[r2SCAN on HSE06 geometries] InGaZnO4 [P2/m, no. 10], Ga_Zn-Zn_Ga, Ga and Zn arranged in rows, defect charge +1, total spin 1/2, approximate point group C1: total spin population on the Ga atoms = -0.01 electrons, total spin population on the In atoms = -0.01 electrons, total spin population on the O atoms = 0.94 electrons, total spin population on the Zn atoms = 0.08 electrons